DFT results

Compound & Symmetry & System & Method & Remark & Volume per atom [Å3/atom] \\
\hline
Ga$_{4}$As$_{3}$N & P$\bar{4}$3m & - & PET-OMat-S (machine-learned potential) & - & 20.2 \\
In$_{3}$Al$_{2}$P$_{2}$Sb$_{3}$ & R3m & - & MACE-MPA-0 (machine-learned potential) & - & 29.4 \\
ordered Sn$_{0.25}$Si$_{0.75}$ & Pmm2 & - & DFT-PBEsol & - & 23.1 \\
MgHg$_{4}$S$_{4}$Se & R3m & -1.6% biaxial strain in the (0001) plane & DFT (r2SCAN) & - & 25.6 \\
ZrNbAl6 & Cmmm & - & r²SCAN-L & - & 16.4 \\
NbSSe & P3m1 & - & HSE06+D3(BJ) & - & 19.4 \\
ordered Si$_{0.5}$Ge$_{0.125}$Sn$_{0.375}$ & R3m & +2% biaxial strain in the (0001) plane & hybrid DFT (HSE06) & - & 26.4 \\
BaCa$_{2}$Zn$_{2}$ & Cmmm & - & MACE-MPA-0 (machine-learned potential) & doubtful: it relaxed to a cell whose proportions differ from the given one's by over 8% & 33.0 \\